DFT results

PBEsol+DMFT at 600 K with U = 7 eV gives LiLa2MoO6 (P21/c) (u: 7.0, double counting: following, bands: pbesol, kelvin: 600) a magnetic ions' share of the states at the poorer edge of the gap by DMFT, taken as 0 if there is no gap or a wide band sets it of 0.00 %.